Computed values

HSE06 on r2SCAN geometries run on amorphous In-Zn oxide (In:Zn = 1:1), Zn atom (bonded to 4 O; 3.73 Å from the defect) at an O vacancy (charge +2; the missing O was bonded to 2 In and 1 Zn; nearest metals In at 2.0 Å, In at 2.1 Å, Zn at 2.8 Å, Zn at 3.3 Å and Zn at 3.5 Å) (remark: such values missed their lab check; a learned potential made the glass) finished: ⁶⁷Zn NMR quadrupolar coupling parameter C_Q = -18.4 MHz
RPBE run on lone Ru adatom at a B step of Ru(0001) whose edge carries Sb in every third site, the step having a triangular microfacet (remark: the adatom is metastable, as it's lower once it enters or rearranges the surface; functionals disagree on its spin; the added element's arrangement is assumed) finished: adatom energy at the step bottom relative to the terrace = -0.406 eV
HSE06 on r2SCAN geometries run on a-In–Ga–Zn–O with cation ratio In:Ga:Zn = 3:2:1, O atom (bonded to 2 Ga and 2 Zn; 3.89 Å from the defect) at an O vacancy holding two H (charge 0; as two H on metals; the missing O was bonded to 2 In, 1 Ga and 1 Zn; nearest metals Zn at 1.9 Å, Ga at 2.1 Å, In at 2.5 Å, In at 3.1 Å and In at 3.6 Å) (remark: such values missed their lab check; a learned potential made the glass) finished: nuclear quadrupole coupling constant C_Q of ¹⁷O = -3.79 MHz
rev-vdW-DF2//r2SCAN+rVV10 run on clean Al(100) surface after uptake of 0.8 H atoms/nm², reaction 1/2 H2(g) → H(surface), in-plane supercell area: 1.27 nm2 (remark: r2SCAN+rVV10 missed its lab check) finished: average reaction energy from zero to this coverage = 0.08 eV
harmonic transition-state theory on r2SCAN+rVV10//rev-vdW-DF2 run on elementary step C2H2* + * → CHC* + H* on Mo(321) (remark: the same calculation in rev-vdW-DF2 missed its lab check on barriers) finished: log10 kf(200 °C) in s⁻¹ = 6.9, log10 kf(300 °C) in s⁻¹ = 8.1, log10 kf(400 °C) in s⁻¹ = 8.9, common logarithm of the rate constant of the back reaction in s⁻¹ per site, at 300 °C and unit coverages = 3.6, log10 of the reactive sticking probability at 300 °C = 0.0
HSE06 on r2SCAN geometries run on 4H-SiC (P63mc) doped with aluminum to 3.0×10²¹ cm⁻³ (6.25% of the silicon sites), periodic supercell, dopant charge state q = 0, h site next to 4 C, undoped r2SCAN cell parameters, site point group 3m, SOC not included (remark: not checked against measurements; another form is close in energy, and other methods may prefer it; the mass is rough, as the band is strongly mixed) finished: doped-to-undoped band velocity ratio at the Fermi surface, corrected for supercell band folding = 0.89
ωB97M-V/SMD//B3LYP-D4 run on Ga–P bond cleavage in GaCl2(H2O)-PH2 (a cluster model of GaP) by OH⁻ in aqueous solution, 3 more waters included explicitly, 1 mol dm⁻³ etchant, proceeds by hydrolysis (remark: this method missed its lab check; the change with temperature is unreliable; the metal has fewer neighbors than in many solids, so may react far more easily than its film; the metal may hold too few waters; ωB97M-V's barriers on metals are below measured ones) finished: Gibbs energy of activation at 80 °C taken as the largest increase from the reactants or any preceding minimum = 108.1 kJ mol⁻¹, log10 of the Eyring rate constant per bond (s⁻¹) at 80 °C and 1 M etchant = -3.1
ωB97M-V//ωB97X-D3(BJ) run on gas-phase ion-pair formation e⁻ + Ga(NMe3) → Ga⁻ + NMe3⁺ + e⁻ (remark: not checked against measurements; an atom's spin-orbit lowering may be too small) finished: thermodynamic threshold energy at 0 K = 7.98 eV
HSE06+rVV10 on r2SCAN+rVV10 geometries run on one Li atom on free-standing monolayer h-BN with a four-atom hole (one N and its three neighbours) whose 6 rim atoms each carry one H (remark: the same calculation in r2SCAN+rVV10 missed its lab check) finished: E_sheet + E_free atom − E_sheet+atom at the most stable site = 0.29 eV, ETS (through-sheet penetration, free atom = 0) = 0.28 eV, energy of the lowest-energy site referenced to the adatom on the pristine sheet = -0.15 eV, energy difference between the penetration transition state and an adatom on the pristine sheet, positive if the transition state is higher = 0.41 eV
r²SCAN run on cubic nickel disilicide [Fm-3m], freestanding 1.24 nm (111) film, conduction along [10-1] at 300 K, partitioned by atomic-sphere projection weights, slab of 12 atomic layers cleaved to leave Si 0.78 Å above the underlying Ni plane on each face, ordered array of 8 F adatoms per nm² on the upper face finished: relative contribution of atomic layer 12 from the top (silicon) to the ballistic conductance = 9.6 %
r2SCAN-D4//ωB97X-D3(BJ) run on PF3⁻ formation from RuH(PF3)4 by gas-phase DEA with loss of neutral RuH(PF3)3 (remark: not checked against measurements) finished: thermodynamic threshold energy at 0 K = 2.07 eV
rev-vdW-DF2 with HSE06 band edges run on germanium, Sr_Ge center, atoms exchanged with reservoirs of the pure elements (remark: an unsure finite-size correction; not converged with the cell's size; not checked against measurements) finished: formation energy ΔEf with the Fermi level at the center of the bandgap = 1.34 eV, favored charge state for the Fermi level at the gap center = -2 e